Simulation summary

compound & symmetry & method & result \\
\hline
Cs2Mn(SeO4)2·6H2O & P21/c & r2SCAN+U & nearest-neighbour bond length d(H–O) 0.98 Å; nearest-neighbour bond length d(Se–O) 1.64 Å; nearest-neighbour bond length d(Mn–O) 2.15 Å; nearest-neighbour bond length d(Cs–O) 3.07 Å \\
tetragonal SrPtZnAl$_{2}$ & No. 107 & r²SCAN & nearest-neighbour bond length d(Pt–Al) 2.51 Å; nearest-neighbour bond length d(Pt–Zn) 2.62 Å; nearest-neighbour bond length d(Sr–Zn) 3.25 Å \\
Hf3Ni2PtZn3 & P-62m & r²SCAN & nearest-neighbour bond length d(Ni–Zn) 2.53 Å; nearest-neighbour bond length d(Pt–Zn) 2.56 Å; nearest-neighbour bond length d(Hf–Ni) 2.71 Å \\
WRhPt3 & C2/c & r²SCAN & nearest-neighbour bond length d(W–Rh) 2.70 Å; NN Pt–Pt separation 2.72 Å \\